Calculated properties

Within r²SCAN, Be on Al's site next to a vacancy of N in wurtzite AlN (P63mc) (net spin 0 μB at charge 0 and 1 μB at charge -1) (remark: such values missed their lab check) is found to have a Franck–Condon relaxation energy in charge state 0 after a vertical transition from charge state -1 of 0.82 eV, a mean number of phonons emitted (Huang–Rhys factor) on relaxing in charge state 0 from the charge -1 geometry of 15, an effective phonon frequency ħΩ for charge state 0 in the 0/-1 configuration coordinate diagram of 47 meV, a Franck–Condon relaxation energy in charge state -1 after a vertical transition from charge state 0 of 0.78 eV, a mean number of phonons emitted (Huang–Rhys factor) on relaxing in charge state -1 from the charge 0 geometry of 14 and an effective phonon frequency ħΩ for charge state -1 in the 0/-1 configuration coordinate diagram of 48 meV.
Within r²SCAN, Fe on Ga's site next to a vacancy of Ga in wurtzite GaN (P63mc) (net spin 2 μB at charge 0 and 3 μB at charge -1) (remark: the spin is unsure; may be a broken-symmetry spin state; such values missed their lab check) is found to have a Franck–Condon relaxation energy in charge state 0 after a vertical transition from charge state -1 of 0.36 eV, a mean number of phonons emitted (Huang–Rhys factor) on relaxing in charge state 0 from the charge -1 geometry of 8.6, an effective phonon frequency ħΩ for charge state 0 in the 0/-1 configuration coordinate diagram of 31 meV, a Franck–Condon relaxation energy in charge state -1 after a vertical transition from charge state 0 of 0.35 eV, a mean number of phonons emitted (Huang–Rhys factor) on relaxing in charge state -1 from the charge 0 geometry of 7.5 and an effective phonon frequency ħΩ for charge state -1 in the 0/-1 configuration coordinate diagram of 35 meV.
Within HSE06, the point defect N(O) in theta-Al2O3 (O site type: 3 × Al at mean 1.79 Å, spin polarization 0 μB at q = +1 and 1 μB at q = 0) (remark: a lower electronic state was found; such values missed their lab check) is found to have a Franck–Condon relaxation energy in charge state +1 after a vertical transition from charge state 0 of 2.02 eV, a mean number of phonons emitted (Huang–Rhys factor) on relaxing in charge state +1 from the charge 0 geometry of 23, an effective phonon frequency ħΩ for charge state +1 in the +1/0 configuration coordinate diagram of 83 meV, a Franck–Condon relaxation energy in charge state 0 after a vertical transition from charge state +1 of 4.53 eV, a mean number of phonons emitted (Huang–Rhys factor) on relaxing in charge state 0 from the charge +1 geometry of 99 and an effective phonon frequency ħΩ for charge state 0 in the +1/0 configuration coordinate diagram of 44 meV.
Sn on Ga's site next to interstitial F in InGaZnO4 (P2/m) (with its cations ordered, net spin 1 μB at charge +1 and 0 μB at charge 0) was studied in HSE06 (remark: such values missed their lab check), where its Franck–Condon relaxation energy in charge state 0 after a vertical transition from charge state +1 equals 1.87 eV.
Within r²SCAN, the Pt(Si)–S(Si) pair in Si (total magnetic moment 1 μB for q = -1 and 0 μB for q = -2, metastable configuration at q = -1) (remark: it has rearranged away from the named sites; one charge is never the lowest (negative U); from an extrapolated curve; such values missed their lab check) is found to have a Franck–Condon relaxation energy in charge state -1 after a vertical transition from charge state -2 of 0.08 eV and a mean number of phonons emitted (Huang–Rhys factor) on relaxing in charge state -1 from the charge -2 geometry of 9.4.